First-principles data

## SnAu$_{2}$Ba [R$\bar{3}$m], substitutional zinc on the gold site (Zn$_{Au}$), 1/16 substitution
HSE12s results
density of states within about 0.4 eV of the Fermi level: 0.320 states/eV per atom

## VFrTe$_{2}$(0 0 1) surface [C2/c], 11.3 Å thick film
r²SCAN+D3(BJ) results
remark: doubtful: the cell's symmetry or starting geometry may have kept it from a lower structure
density of states within about 0.2 eV of the Fermi level: 0.336 states/eV per atom
spin polarisation near the Fermi level: 100 %

## Zn$_{3}$Pd$_{2}$Ti [P4mm], substitutional silver on the zinc site (Ag$_{Zn}$) (next to 5 Pd, 1 Ti and 8 Zn), 1/12 substitution
HSE06 hybrid DFT results
density of states within about 0.4 eV of the Fermi level: 0.324 states/eV per atom
spin polarisation near the Fermi level: 6.40 %
net spin moment of the cell: 3.293 μB
largest spin moment on one atom: 0.718 μB

## Zn2AlNO2 [Cmc21], (100) surface, 4.7 Å film
PBEsol+D3(BJ) results
remark: doubtful: it includes the strain energy of another functional's geometry
surface energy: 1.44 J/m²

## Mg2Sc2CoPd7Ga4 [C2], middle pair
r2SCAN meta-GGA results
density of states within about 0.4 eV of the Fermi level: 0.431 states/eV per atom
spin polarisation near the Fermi level: -5.77 %
net spin moment of the cell: 3.5 μB
largest spin moment on one atom: 1.668 μB
interaction energy of the pair (negative for attraction): 0.033 eV

## SrBaS$_{2}$O$_{8}$ [P$\bar{3}$m1], substitutional chlorine on the oxygen site (Cl$_{O}$) (1-fold site), 1/24 substitution
DFT-LDA results
remark: doubtful: it includes the strain energy of another functional's geometry
substitution energy: 3.01 eV

## Y2AgCu4Ga3 [C222], Sn substituting for Ga (4-fold site), 1 in 9
DFT (PBEsol) results
substitution energy: -0.12 eV

## Ti$_{2}$B [C2/m]
r2SCAN meta-GGA results
density of states within about 0.4 eV of the Fermi level: 0.697 states/eV per atom
shear modulus (Hill average): 104.0 GPa
Young's modulus (Hill average): 256.2 GPa
Poisson's ratio (Hill average): 0.232
longitudinal speed of sound in a polycrystal: 8.101 km/s
transverse speed of sound in a polycrystal: 4.786 km/s

## Ag$_{3}$O [P$\bar{3}$1m], neutral vacant oxygen site (Va$_{O}$), simulation box of 24 atoms
r2SCAN meta-GGA results
mean outward shift of the defect site's first shell of neighbours: -0.155 Å
largest shift of a host atom: 0.155 Å

## TiZr$_{4}$HfSc$_{2}$ [P4/mmm], neutral vacant scandium site (Va$_{Sc}$) (next to 4 Hf and 8 Zr), 32-atom cell, μ$_{i}$ = μ$_{i}$(pure element)
r²SCAN+D3(BJ)-ATM results
formation energy: 2.47 eV

## t-Na$_{3}$SbS$_{4}$(1 0 0) surface, 10.6 Å thick film
DFT-LDA results
calculated band gap: 1.99 eV

## SnBa$_{3}$N [Pm$\bar{3}$m], substitutional germanium on the tin site (Ge$_{Sn}$), 1/8 substitution
DFT (PBEsol) results
density of states within about 0.4 eV of the Fermi level: 1.105 states/eV per atom

## InSnSbTe$_{4}$ [R3m], sheet, 2-layer
mBEEF results
remark: doubtful
electron affinity: 5.37 eV

## VMnRuZn [F-43m]
MACE-MPA-0 (machine-learned potential) results
bulk modulus: 158 GPa

## TiZrSe$_{2}$Te$_{2}$ [P2/m], sheet, layer number N = 1
r²SCAN+D3(BJ) results
calculated band gap: 0.00 eV

## Zn$_{5}$Ni$_{4}$Ir(1 1 0) surface [P4/mmm], 4.1 Å thick film
DFT (PBEsol) results
mean distance to the nearest neighbour: 2.458 Å
distance between the film's outermost nuclei: 2.745 Å
shortest distance between two atoms: 2.420 Å

## Cr$_{5}$MgS$_{8}$ [I$\bar{4}$m2], neutral vacant chromium site (Va$_{Cr}$) (6-fold site), 28-atom cell, μ$_{i}$ = μ$_{i}$(pure element)
DFT-LDA results
remark: doubtful: it includes the strain energy of another functional's geometry
formation energy: 2.63 eV

## wolframite-type InVO4 [P2/c], Mn substituting for In, 1 in 4
DFT (PBEsol) results
net spin moment of the cell: 4 μB
largest spin moment on one atom: 3.130 μB

## Ta2MoCo9 [P-3m1], neutral Co vacancy (next to 8 Co, 1 Mo and 3 Ta), 36-atom cell
r2SCAN meta-GGA results
density of states within about 0.4 eV of the Fermi level: 0.801 states/eV per atom

## M-type GdTaO4 [C2/c], (110) surface, 14.4 Å film
DFT (PBEsol) results
calculated band gap: 2.94 eV

## tetragonal magnesium yttrium manganese boride (MgY₂MnB) [P4/mmm]
HSE06 hybrid DFT results
elastic Debye temperature: 419.0 K

## ferropseudobrookite (Ti$_{2}$FeO$_{5}$), (0 0 1)-oriented surface, 5.0 Å thick film
PBEsol+SOC results
net magnetic moment: 0.50 μB per atom

## zinc blende AlN, substitutional zirconium on the aluminum site (Zr$_{Al}$), 1/27 substitution
TASK results
remark: doubtful
net spin moment of the cell: 0.322 μB
largest spin moment on one atom: 0.057 μB

## Mo$_{15}$Ta [Pm$\bar{3}$m], substitutional niobium on the molybdenum site (Nb$_{Mo}$) (site 2 of 4), 1/30 substitution
SOGGA results
remark: doubtful: it includes the strain energy of another functional's geometry
substitution energy: -0.40 eV